Computed values

A15 SnZr3 [#223] / HSE06 / DOS within ~0.2 eV of EF: 1.162 states/eV per atom
Cr2SrC2 [#139], (001) biaxial strain, ε∥ = +1%, ε⊥ = 0 / r²SCAN / DOS within ~0.2 eV of EF: 0.396 states/eV per atom / DOS spin polarization near EF: 20.53 % / largest atomic spin magnetic moment: 1.879 μB / strain energy per atom: 1.535 meV per atom / ⟨σ∥⟩ (tension positive): 2.071 GPa
Ca2RhAuN [P4/mmm] / PET-OMat-S (machine-learned potential) / E_form: -0.77 eV per atom
Pb2SrCs2Se2S2 [#12] / r²SCAN / ρ_calc: 5.170 g/cm3 / mean nearest-neighbour distance: 2.931 Å / cell length b: 4.255 Å / unit-cell parameter c: 8.840 Å / lattice angle β of the conventional cell: 116.2 degrees / mean distance d_avg of the 3 nearest atoms from the Pb site: 2.760 Å